Be₄Zn₄S₅Se₃ in No. 160 by PBEsol -> low-frequency dielectric constant 8.5